Simulation summary

formula	system	method	remark	result
amorphous gallium zinc oxide with an atomic Ga:Zn ratio of 5:1	O atom (bonded to 2 Ga and 1 Zn; 2.43 Å from the defect) at an O vacancy with one H 2.2 Å away (charge -1; as H on metal; the missing O was bonded to 2 Ga and 1 Zn; the metals nearest to the vacant site are Ga at 1.4 Å, Ga at 1.6 Å, Zn at 2.4 Å, Ga at 2.7 Å and Zn at 3.1 Å)	HSE06 on r2SCAN geometries	such values missed their lab check; a learned potential made the glass; metals trap two of the electrons	quadrupole coupling C_Q of ¹⁷O 5.93 MHz
amorphous indium gallium oxide with an atomic In:Ga ratio of 1:1	O atom (bonded to 2 In and 1 Ga; 2.28 Å from the defect) at an O vacancy (charge +2; the missing O was bonded to 4 In; nearest metals In at 2.1 Å, In at 2.2 Å, In at 2.2 Å, In at 2.2 Å and Ga at 3.4 Å)	HSE06 on r2SCAN geometries	such values missed their lab check; a learned potential made the glass	quadrupole coupling C_Q of ¹⁷O 6.81 MHz
amorphous In-Ga oxide (In:Ga = 2:1)	O atom (bonded to 2 In and 1 Ga; 3.25 Å from the defect) at an O vacancy holding two H (charge +2; as one H on metal and a hydroxyl; the missing O was bonded to 1 In and 2 Ga; nearest metals Ga at 1.8 Å, Ga at 2.0 Å, In at 2.6 Å, In at 3.3 Å and In at 3.3 Å)	r2SCAN	such values missed their lab check; a learned potential made the glass; includes a lasting rearrangement of the glass	quadrupole coupling C_Q of ¹⁷O 5.12 MHz; field-gradient asymmetry η 0.31
amorphous Ga-Zn oxide (Ga:Zn = 1:1)	O atom (bonded to 2 Ga and 1 Zn; 2.70 Å from the defect) at an O vacancy (charge 0; the missing O was bonded to 2 Ga and 1 Zn; nearest metals Zn at 1.4 Å, Ga at 1.7 Å, Ga at 3.0 Å, Ga at 3.1 Å and Ga at 3.4 Å)	LAK on r2SCAN geometries	such values missed their lab check; a learned potential made the glass	quadrupole coupling C_Q of ¹⁷O 4.05 MHz